Simulation summary

With SevenNet-l3i5 (machine-learned potential), we obtain for BaHfP2 (C2/m) a volume of 25 Å³/atom.

With LAK, we obtain for half-Heusler PtSbSc a volume of 22 Å³/atom.